When Bi3Se4 [R-3m] is calculated with revPBE+D3(BJ), the electronic DOS in a window of about ±0.2 eV centered on the Fermi energy is 0.396 states/eV per atom.

When trigonal Sn<sub>2</sub>NiPt [No. 164] is calculated with vdW-DF, the electronic DOS in a window of about ±0.2 eV centered on the Fermi energy is 0.506 states/eV per atom and the average Fermi velocity is 7.423 10⁵ m/s.

When Pd6GeBi [R-3m] is calculated with r2SCAN, the electronic DOS in a window of about ±0.2 eV centered on the Fermi energy is 0.513 states/eV per atom.

When monoclinic V<sub>2</sub>SbAsS<sub>6</sub> [No. 8] is calculated with WC, the electronic DOS in a window of about ±0.2 eV centered on the Fermi energy is 0.532 states/eV per atom, the spin polarisation of the electronic states near the Fermi level is 99.54 % and the largest atomic spin magnetic moment is 1.965 μ_B.

When AlB2-type yttrium diboride is calculated with LDA+SOC, the electronic DOS in a window of about ±0.2 eV centered on the Fermi energy is 0.334 states/eV per atom and the average Fermi velocity is 5.933 10⁵ m/s.

When B1 zirconium nitride (uniaxially strained by +3% along [111]) is calculated with rSCAN, the electronic DOS in a window of about ±0.2 eV centered on the Fermi energy is 0.316 states/eV per atom and the average Fermi velocity is 10.29 10⁵ m/s.

We ran PBEsol on tetragonal Be<sub>2</sub>LiSiGe [No. 129] (biaxially strained by -0.5% in the (001) plane) (remark: doubtful) and found that its electronic DOS in a window of about ±0.2 eV centered on the Fermi energy is 0.201 states/eV per atom.

We ran r2SCAN on SrPbTiSnSe6 [F-43m] and found that its electronic DOS in a window of about ±0.2 eV centered on the Fermi energy is 0.450 states/eV per atom.